- amorphous In-Ga-Zn oxide (In:Ga:Zn = 5:1:3), O atom (neighbours Ga at 1.82 Å (which has 4 O), In at 2.08 Å (5 O), In at 2.18 Å (6 O)), defect-free, quenched sample 3: LAK ΔSCF on r²SCAN geometries (remark: not checked against measurements; a learned potential made the glass) O 1s BE shift vs. mean O BE of the defect-free film 0.00 eV
- wurtzite AlN [P63mc], Ge on Al's site next to a vacancy of N, in its lowest form at each charge: r2SCAN (remark: not checked against measurements) lowest eigenvalue of the elastic dipole tensor in charge state 0 (positive for lattice expansion) -4.6 eV, middle principal value of the elastic dipole tensor P_ij at q = 0 (positive = expands the crystal) -4.6 eV, highest principal component of the elastic dipole tensor, P_max (charge state 0, positive for expansion of the host) 14.0 eV
- GaAs (F-43m) with Ge on 6.25% of the As sites (1.4×10²¹ cm⁻³), periodic array of neutral dopants, at the undoped r2SCAN lattice: r2SCAN (remark: the same calculation in HSE06 missed its lab check) Δm*_opt/m*_opt due to SOC (undoped host, rigid bands, same p) 17 %
- reaction cyclo[CH(CH(CH3)2)CH2CH2CH(CH3)CH2CH2]* → cyclo[C(CH(CH3)2)CH2CH2CH(CH3)CH2CH2]* + H* on Ru(0001): harmonic transition-state theory on optB88-vdW//rev-vdW-DF2 (remark: the same calculation in rev-vdW-DF2 missed its lab check on barriers) log10 of the rate constant of the forward reaction in s⁻¹ at 200 °C 2.5, log10 of the rate constant of the forward reaction in s⁻¹ at 300 °C 4.3, log10 of the rate constant of the forward reaction in s⁻¹ at 400 °C 5.6, log10 k_b (s⁻¹ per site, unit coverages) at 300 °C 7.2, log10 of the reaction probability per incident gas molecule at 300 °C -1.7
- a-InGaZnO4 (low density, 5.53 g/cc), Ga atom (bonded to 4 O; 3.27 Å from the defect) at an O vacancy holding one H (charge +1; as H on metal; the missing O was bonded to 1 In, 2 Ga and 1 Zn; nearest metals Ga at 1.7 Å, In at 2.5 Å, Ga at 2.6 Å, Zn at 2.7 Å and Ga at 3.4 Å): HSE06 on r²SCAN geometries (remark: such values missed their lab check; a learned potential made the glass) C_Q(⁷¹Ga) -17.1 MHz
- amorphous InGaZnO_x (In/Ga/Zn molar ratio 5/1/6), Zn atom (bonded to 4 O and 1 H; to 5 O without the defect; 1.68 Å from the defect) at an O vacancy holding one H (charge -1; as H on metal; the missing O was bonded to 2 In and 2 Zn; nearest metals In at 1.6 Å, In at 1.9 Å, In at 2.5 Å, Zn at 2.5 Å and Zn at 2.8 Å): r2SCAN (remark: such values missed their lab check; a learned potential made the glass; it may ionize in a larger cell; metals trap two of the electrons, and in HSE06 such forms are almost never as stable as charge +1; includes a lasting rearrangement of the glass) ⁶⁷Zn NQCC (C_Q) 12.1 MHz, EFG asymmetry parameter η 0.54
- Al0.67Sc0.33N (wurtzite), Y content 8.33% of cation sites, (0001) layer, +3% biaxial strain, one quasi-random Al28Sc16Y4N48 structure, lowest polarization-inversion path found with no constraint on the path, 48 formula units: HSE06 on r²SCAN+rVV10 geometries (remark: not checked against measurements) energy barrier to polarisation reversal, ΔE_b 30.9 meV per formula unit
- zinc-blende carborundum, N interstitial defect (N(i)), 3C polytype, charge 0, spin 1/2, about C2v symmetry, nucleus: Si with 4 C at 1.79 to 1.90 Å, 1.79 Å from the atom with the most spin, mean of 2 alike: HSE06 (remark: the isotropic part lacks core polarization) ²⁹Si Fermi contact term 37.3 MHz, ²⁹Si anisotropic hyperfine parameter b (with A∥ = a + 2b) 1.05 MHz
- monoclinic zirconium oxide [#14], Mn interstitial defect (Mn(i)): DD-RSH-CAM (remark: a lower state may be missing; this method missed its lab check on levels) ZPL (h⁺ capture at q = +2) 3.42 eV, Franck-Condon shift d_FC for capture of a hole by a center of charge +2 1.11 eV, mean phonon energy E_ph for capture of a hole by the +2 charge state 66 meV, lower limit of the Huang-Rhys parameter for hole capture at q = +2 17.0, ΔE_b (classical, nonradiative hole capture, q = +2) 1.19 eV, free-to-bound emission peak (radiative hole capture, initial q = +2) 2.31 eV
- (0001) face of beta-Si3N4 carrying 6.0 NH2 sites and 6.0 NH sites per nm², band of the antisymmetric N-H stretch of weakly hydrogen-bonded NH2 bonded to Si (2 modes per cell) at the reacting site after the step N-MoF5* + N2H4 → N-MoF4(NHNH2)* + HF (earlier: MoF6 binds at N-H and loses F as HF; one surface proton had also moved), slab model with a cell area of 1.5 nm²: PBEsol (remark: not checked against measurements; the product may have lower forms) IR intensity per cell with the field normal to the surface 13 km/mol
- vapor-phase elimination of atomic Cl from SiHClI2 to give SiHI2: B2GP-PLYP-D3(BJ)//ωB97X-D3(BJ) (remark: not checked against measurements) bond dissociation energy (BDE) at 0 K 4.39 eV
- SiF3-N(SiH3)2 + H2SO4 reaction in water (Si–N bond breaking, silicon nitride cluster model), associative route in 1 M pre-associated etchant with 3 extra explicit solvent waters: PBE0-D3(BJ)/SMD//B3LYP-D4 (remark: this method missed its lab check; the change with temperature is unreliable; ωB97M-V's Si-N barriers are far below those from measured etch rates) log₁₀(k_TST/s⁻¹) per bond (80 °C, [preassociated etchant] = 1 M) 3.4, log₁₀(k_TST/s⁻¹) per bond (160 °C, [preassociated etchant] = 1 M) 3.0
- clean Cu(111) vs. amorphous SiO2 with 4.1 OH/nm², initial uptake of methoxo(methyl)bis(methylcyclopentadienyl)hafnium after the inhibitor trimethoxy(propyl)silane (100 Pa; a full layer wherever it stays), under 10 Pa of precursor: transition-state theory on optB88-vdW//r²SCAN+rVV10 (no better than guessing on published processes) (remark: r2SCAN+rVV10 missed its lab check on sticking probabilities; first steps on ideal surfaces, not a film's selectivity; one patch of a glass that a learned potential made; the limits are for a further step that takes 1 s or no time; the reference surface relaxed to a lower form; the slab has a lower form; this approach missed its lab check on selectivity; uptake on Cu(111) may be too high) lower bound on log10(r_uptake on Cu(111) / r_uptake on SiO2) at 150 °C -10.3, lower bound on log10(r_uptake on Cu(111) / r_uptake on SiO2) at 250 °C 26.8, lower bound on log10(r_uptake on Cu(111) / r_uptake on SiO2) at 350 °C 22.6, upper bound of log_10(r_Cu(111)/r_SiO2), r = uptake rate, at 150 °C -2.1, upper bound of log_10(r_Cu(111)/r_SiO2), r = uptake rate, at 250 °C 33.4, upper bound of log_10(r_Cu(111)/r_SiO2), r = uptake rate, at 350 °C 28.1
- (Ca, Si)-codoped w-GaN with Ca on 8.33% and Si on 8.33% of cation sites, (0001) film, -2% biaxial strain, one Ga40Ca4Si4N48 SQS: r²SCAN+rVV10 (remark: not checked against measurements) a-axis lattice constant 3.137 Å, c 5.275 Å
- W single atom on free-standing 1H-phase MoS2 monolayer with one Nb dopant occupying one Mo site, at the preferred binding site: r²SCAN+rVV10 (remark: a lower state that displaces an atom of the sheet isn't counted) net magnetic moment (spin) 1 Bohr magnetons
- diamond cubic elemental silicon, Au–C defect pair (Au(Si)–C(Si)), charge 0, Cs but nearly C3v symmetry, local vibrational mode: the 2nd highest of 2: r2SCAN harmonic wavenumber 657 cm^-1, harmonic wavenumber for a supercell of 64 lattice sites with single-k-point sampling 622 cm^-1, ω_harm (¹²C → ¹³C at the defect's C) 637 cm^-1
- clean TiC(100), HfCl4 adsorbed, 1.21 nm² periodic slab model: transition-state theory on r²SCAN+rVV10 (remark: not checked against measurements) Arrhenius activation energy of molecular desorption at 250 °C 2.72 eV, lg(A/s⁻¹) for desorption of the undissociated molecule, T = 250 °C 18.3, lg(k_des/s⁻¹), molecular desorption, T = 150 °C -14.1, lg(k_des/s⁻¹), molecular desorption, T = 250 °C -7.9, lg(k_des/s⁻¹), molecular desorption, T = 350 °C -3.7, lg(k_des/s⁻¹), molecular desorption, T = 450 °C -0.7
- aq. reaction producing SiH3(CH3) + SiF(OH)3 from H2O + SiF(OH)2(CH2SiH3), non-ionized species at 1 mol·L⁻¹ in pure water, solvent not modeled explicitly: r²SCAN-D4/SMD//B3LYP-D4 (remark: checked against only a few measurements) reaction Gibbs energy Δ_rG at 25 °C -95.6 kJ mol⁻¹
- dissociative electron ionisation of an isolated TaCl4(OAc) molecule giving neutral TaCl3(OAc), Cl⁺ and 2 outgoing electrons: PBE0-D3(BJ)//ωB97X-D3(BJ) (remark: not checked against measurements) thermodynamic threshold energy at 0 K 16.83 eV
- CH3OH(ads) → CH2OH(ads) + H(ads) on Rh(111) at a CO precoverage of 6.0 nm⁻², periodic surface cell of 1.01 square nanometres: RPBE//rev-vdW-DF2 (remark: any barrier to entering the layer is left out) energy of the activated complex relative to the reactant in the gas phase 0.65 eV
- In-Ga-O in the amorphous phase (In:Ga at. ratio 3:1), O atom (neighbours In at 2.04 Å (which has 5 O), In at 2.11 Å (6 O), In at 2.12 Å (6 O); 2.55 Å from the defect) at an O vacancy holding one H (charge -1; as H on metal; the missing O was bonded to 1 In and 2 Ga; nearest metals Ga at 1.7 Å, Ga at 1.9 Å, In at 2.0 Å, In at 3.2 Å and Ga at 3.2 Å): r²SCAN ΔSCF (remark: not checked against measurements; a learned potential made the glass; it may ionize in a larger cell; metals trap two of the electrons, and in HSE06 such forms are almost never as stable as charge +1; without the cell's charged background, about 0.2 eV higher per unit of positive charge) O 1s BE shift vs. mean O BE of the defect-free film -0.27 eV
- HfO2(-111) (monoclinic, clean surface), recoil ejection of O from the surface, 10.77 eV O recoil perpendicular to and away from the surface, site 0.46 Å below the outermost atom, 3 O–Hf surface bonds, cell area 1.31 nm², 0 K, one run: r²SCAN molecular dynamics ΔE_pot at 4.81 fs 1.21 eV, ΔE_pot at 10.15 fs 3.89 eV, ΔE_pot at 15.52 fs 6.16 eV, ΔE_pot at 23.76 fs 7.87 eV, ΔE_pot at 33.86 fs 8.64 eV, ΔE_pot at 43.55 fs 9.08 eV
- dissociation of VCl3(NCO)⁺ into VCl3 and NCO⁺ in the gas phase: ωB97M-V//ωB97X-D3(BJ) (remark: not checked against measurements) reaction energy for dissociation at 0 K 5.39 eV
- freestanding (110)-oriented film of rocksalt MgO (Fm-3m, 10 cation layers thick), 2 by 2 cell, each surface having taken up 5 HF for every 50 Å²: r²SCAN+rVV10 (remark: not checked against measurements) in-plane surface stress τ in the direction of the 5.92 Å cell vector (positive in tension) -2.11 N/m, surface stress in the in-plane direction orthogonal to the 5.92 Å edge of the surface cell (positive values tensile) -0.07 N/m, absolute in-plane shear surface stress parallel to the 5.92 Å cell edge 0.00 N/m
- the second transition state in the aqueous cleavage of the Si-C bond of SiF3-CH(SiH3)2 (a cluster model of SiC or SiCO) by F⁻, 3 further explicit waters, etchant at 1 mol/L, associative path; at this point: Si-C breaks and H transfer: ωB97M-V/SMD//B3LYP-D4 bond order (Wiberg) of the Si–C linkage to the departing fragment 0.22, IAO partial charge of the central Si 2.00 e, partial charge on the leaving carbon from intrinsic atomic orbital analysis -1.32 e
- hafnon (hafnium orthosilicate), vacancy-assisted diffusion of substitutional Cl on O sites, path: the lowest for long-range travel, charge +3: HSE06 (remark: not checked against measurements) barrier height for migration 3.32 eV
- Si(OSiH3)2(NH2)-OSiH3 + F⁻ reaction in water (Si–O cleavage, silicon oxynitride cluster model), with 3 extra explicit water molecules and 1 M etchant, via an associative route: ωB97M-V/SMD//B3LYP-D4 (remark: this method missed its lab check) E_elec(RC) rel. to isolated reactants -34.4 kJ mol⁻¹, ΔE‡_el (separated reactants → TS1, Si-F bond formation) -46.1 kJ mol⁻¹, electronic energy change on forming the intermediate adduct from the isolated reactants -66.2 kJ mol⁻¹, second-step (Si–O bond scission) transition-state electronic energy relative to the reactants at infinite separation -6.6 kJ mol⁻¹, electronic energy of the product complex relative to the isolated reactants -73.2 kJ mol⁻¹
- CH3I on Si/Ti-terminated Ti5Si3(0001): rev-vdW-DF2 (remark: this method missed its lab check; the program warned about an electronic state; some starts fell apart, so it may be short-lived) adsorption energy (negative values indicate binding) -1.24 eV, formation energy relative to CH4(g), HI(g) and H2(g) -0.58 eV
- orthorhombic titanium disilicide (TiSi2) [#70], vacancy-mediated Ag diffusion, substitutional on the Ti site, paired with V_Ti, lattice parameters a < b < c: r2SCAN (remark: not checked against measurements; an upper bound; activation energies built on it missed their lab check) E_m (3D) 4.22 eV, highest saddle-point energy for solute jumps, relative to the most stable solute–vacancy pair 3.53 eV
- amorphous form of Ga2O3, O atom (bonded to 4 Ga; 3.00 Å from the defect) at an O vacancy holding two H (charge 0; as two H on metals; the missing O was bonded to 3 Ga; nearest metals Ga at 1.7 Å, Ga at 1.9 Å, Ga at 2.1 Å, Ga at 2.9 Å and Ga at 3.2 Å): r2SCAN (remark: such values missed their lab check; a learned potential made the glass; the sign means little, as η is near 1) oxygen-17 quadrupolar coupling C_Q 2.23 MHz, EFG asymmetry parameter η 0.97
- a-Si2N2O surface with 1.7 NH2 nm⁻², 3.4 OH nm⁻² and 3.4 NH nm⁻², GeH4 adsorbed, cell footprint 1.18 nm², gas pressure set to 10 Pa: transition-state theory on ωB97M-V//r²SCAN+rVV10 (remark: not checked against measurements; one patch of a glass that a learned potential made; the slab has a lower form) lg θ_eq for molecular adsorption at 250 °C, with no reactions considered -7.7
- surface reaction CH2NH2_ads → CH2NH_ads + H_ads on single-crystal Cu(111): r²SCAN+rVV10//rev-vdW-DF2 (remark: the same calculation in rev-vdW-DF2 missed its lab check) E_TS − E_IS, with the adsorbed reactant as initial state 1.37 eV